tetragonal Ti₃Cu₃Sb₄ [P4/mmm, No. 123] | r²SCAN+rVV10 | maximum local magnetic moment: 0.84 Bohr magnetons | magnetic polarization J: 0.00 T | absolute spin polarisation at the Fermi level: 0.00 % | min(E_non-FM) − EFM: -32 meV per magnetic atom
orthorhombic Cr₃NiB₆ [Amm2, No. 38] | r²SCAN (remark: the magnetic order is undecided) | maximum local magnetic moment: 1.91 Bohr magnetons | magnetic polarization J: 0.00 T | absolute spin polarisation at the Fermi level: 0.00 %
rhombohedral YNiHfN₃ [R3m, No. 160] | r²SCAN | maximum local magnetic moment: 1.26 Bohr magnetons | magnetic polarization J: 0.00 T | min(E_non-FM) − EFM: -5 meV per magnetic atom
triclinic Cu₂IrO₄ [P1̄, No. 2] | r²SCAN | maximum local magnetic moment: 0.55 Bohr magnetons | magnetic polarization J: 0.14 T | absolute spin polarisation at the Fermi level: 75 % | min(E_non-FM) − EFM: -28 meV per magnetic atom
orthorhombic Al₂VBO₆ [Pnma, No. 62] | r²SCAN+U | maximum local magnetic moment: 1.47 Bohr magnetons | magnetic polarization J: 0.00 T | min(E_non-FM) − EFM: -3 meV per magnetic atom
hexagonal CuFeRh₂O₅ [P6₃/mmc, No. 194] | r²SCAN+U | maximum local magnetic moment: 3.69 Bohr magnetons | magnetic polarization J: 0.00 T | min(E_non-FM) − EFM: -295 meV per magnetic atom
orthorhombic PdRu₂O₄ [Pmn2₁, No. 31] | r²SCAN | maximum local magnetic moment: 1.03 Bohr magnetons | magnetic polarization J: 0.00 T | absolute spin polarisation at the Fermi level: 0.00 % | min(E_non-FM) − EFM: -42 meV per magnetic atom
trigonal Y₂TaS₅ [P3̄, No. 147] | r²SCAN+rVV10 (remark: the magnetic order is undecided) | maximum local magnetic moment: 0.08 Bohr magnetons | magnetic polarization J: 0.01 T | min(E_non-FM) − EFM: 2 meV per magnetic atom
monoclinic CuO [P2₁/c, No. 14] | r²SCAN+U | maximum local magnetic moment: 0.64 Bohr magnetons | magnetic polarization J: 0.00 T | min(E_non-FM) − EFM: -50 meV per magnetic atom [lab value: CuO (monoclinic, C2/c): ordered moment 0.6 μB (for Cu)]
monoclinic NiPd₂O₃ [C2/c, No. 15] | r²SCAN+U | maximum local magnetic moment: 1.60 Bohr magnetons | magnetic polarization J: 0.00 T | min(E_non-FM) − EFM: -15 meV per magnetic atom
CrRuSi2 [P21] | r²SCAN | maximum local magnetic moment: 1.79 Bohr magnetons | magnetic polarization J: 0.00 T | absolute spin polarisation at the Fermi level: 0.00 % | min(E_non-FM) − EFM: -5 meV per magnetic atom
orthorhombic Ru₂VO₄F₂ [Pmn2₁, No. 31] | r²SCAN+U | maximum local magnetic moment: 1.39 Bohr magnetons | magnetic polarization J: 0.26 T | absolute spin polarisation at the Fermi level: 31 % | min(E_non-FM) − EFM: 14 meV per magnetic atom